r²SCAN molecular dynamics run on H/Si(111) (initially one H atop each surface Si) with 2.6 × 10¹⁴ cm⁻² of added HCl, recoil ejection of Cl from the surface, one trajectory with 3.997 eV imparted along the outward normal to the topmost atom, Cl, held to the surface by 1 Cl-Si bond, 1.15 nm² surface cell at 0 K finished: force pulling the Cl back (at 12.9 fs) = 1.74 eV/Å, force pulling the Cl back (at 23.67 fs) = 2.24 eV/Å, force pulling the Cl back (at 39.07 fs) = 2.47 eV/Å, force pulling the Cl back (at 65.47 fs) = 0.51 eV/Å, force pulling the Cl back (at 98.47 fs) = 1.59 eV/Å, force pulling the Cl back (at 212.87 fs) = -1.47 eV/Å